DFT results

| Formula | Space group | Theory | Remark | Highest phonon wavenumber at q = 0 (without LO–TO splitting) [cm-1] |
|---|---|---|---|---|
| CaAlAsO | P6<sub>3</sub>mc, hexagonal | SevenNet-0 (machine-learned potential) | without LO-TO splitting | 696 |